{"formula": "tetradymite-type Sb2Te2Se", "sg": "R-3m", "xc": "r2SCAN meta-GGA", "magnetization M [Bohr magnetons per atom]": 0.00}
{"formula": "AcAt3", "sg": "#176", "xc": "r2SCAN+rVV10", "magnetization M [Bohr magnetons per atom]": 0.00}
{"formula": "Cu24Ge7Se", "sg": "#44", "xc": "GGA-PBEsol", "magnetization M [Bohr magnetons per atom]": 0.00}
{"formula": "MgNiSi2O6", "sg": "#14", "xc": "r2SCAN+U", "magnetization M [Bohr magnetons per atom]": 0.00}
{"formula": "BiMg8RhSn14O40", "sg": "#1", "xc": "HSE06 hybrid DFT", "magnetization M [Bohr magnetons per atom]": 0.00}
{"formula": "FeN", "sg": "#216", "xc": "r2SCAN meta-GGA", "magnetization M [Bohr magnetons per atom]": 0.00}
{"formula": "Gd2Mo3O12", "sg": "Pba2", "xc": "r2SCAN meta-GGA", "remark": "the magnetic order is undecided", "magnetization M [Bohr magnetons per atom]": 0.00}
{"formula": "Ba2Pa2Hf2N7", "sg": "#115", "xc": "r2SCAN+rVV10", "remark": "the magnetic order is undecided", "magnetization M [Bohr magnetons per atom]": 0.08}
{"formula": "HfIr5Ga2", "sg": "#123", "xc": "r2SCAN meta-GGA", "magnetization M [Bohr magnetons per atom]": 0.00}
{"formula": "AlHf4N3", "sg": "#194", "xc": "r2SCAN meta-GGA", "magnetization M [Bohr magnetons per atom]": 0.00}
{"formula": "Rb6SbTe5O11F7", "sg": "#2", "xc": "r2SCAN+rVV10", "magnetization M [Bohr magnetons per atom]": 0.00}
{"formula": "Sc4NiPd3", "sg": "Im-3m", "xc": "r2SCAN meta-GGA", "magnetization M [Bohr magnetons per atom]": 0.00}
{"formula": "SrTa2O6", "sg": "Pnma", "xc": "HSE06 hybrid DFT", "magnetization M [Bohr magnetons per atom]": 0.00}
{"formula": "Na3BO3", "sg": "#176", "xc": "r2SCAN meta-GGA", "magnetization M [Bohr magnetons per atom]": 0.00}
{"formula": "CoNiBeSi", "sg": "F-43m", "xc": "r2SCAN meta-GGA", "magnetization M [Bohr magnetons per atom]": 0.31}
{"formula": "Ca19Pb3HgSn6As8Se16", "sg": "R-3m", "xc": "r2SCAN+rVV10", "magnetization M [Bohr magnetons per atom]": 0.00}
{"formula": "Sr26SiO27", "sg": "#160", "xc": "r2SCAN meta-GGA", "magnetization M [Bohr magnetons per atom]": 0.00}
{"formula": "orthorhombic Mn3V2O8", "xc": "r2SCAN+U", "remark": "the magnetic order is undecided", "magnetization M [Bohr magnetons per atom]": 0.38}
{"formula": "MgBe2F6", "sg": "#15", "xc": "r2SCAN meta-GGA", "magnetization M [Bohr magnetons per atom]": 0.00}
{"formula": "ZnGa2GeP4", "sg": "#121", "xc": "HSE06 hybrid DFT", "magnetization M [Bohr magnetons per atom]": 0.00}
{"formula": "MgAl2SnN4", "sg": "#7", "xc": "r2SCAN meta-GGA", "magnetization M [Bohr magnetons per atom]": 0.00}
{"formula": "Al2BiSb", "sg": "R3m", "xc": "r2SCAN+rVV10", "magnetization M [Bohr magnetons per atom]": 0.00}
{"formula": "NbSe2", "sg": "#194", "xc": "vdW-DF-cx", "magnetization M [Bohr magnetons per atom]": 0.00}
{"formula": "Mg5Sc2O8", "sg": "#71", "xc": "r2SCAN meta-GGA", "magnetization M [Bohr magnetons per atom]": 0.00}
{"formula": "LaYSn6", "sg": "#225", "xc": "r2SCAN meta-GGA", "magnetization M [Bohr magnetons per atom]": 0.00}
{"formula": "ordered Sn0.125Ge0.875", "sg": "#121", "xc": "HSE06 hybrid DFT", "magnetization M [Bohr magnetons per atom]": 0.00}
{"formula": "ordered Mg0.8Cd0.2O", "sg": "#87", "xc": "HSE06 hybrid DFT", "magnetization M [Bohr magnetons per atom]": 0.00}
{"formula": "Nb5VC3", "sg": "P31m", "xc": "r2SCAN meta-GGA", "magnetization M [Bohr magnetons per atom]": 0.00}
{"formula": "TaFeAl", "sg": "#74", "xc": "r2SCAN meta-GGA", "magnetization M [Bohr magnetons per atom]": 0.00}
{"formula": "ErHfN2", "sg": "#141", "xc": "r2SCAN meta-GGA", "remark": "4f moments left out", "magnetization M [Bohr magnetons per atom]": 0.00}
{"formula": "NiAlCrO4", "sg": "#74", "xc": "r2SCAN+U", "magnetization M [Bohr magnetons per atom]": 0.14}
{"formula": "Al2Ge9", "sg": "Pmma", "xc": "r2SCAN meta-GGA", "magnetization M [Bohr magnetons per atom]": 0.00}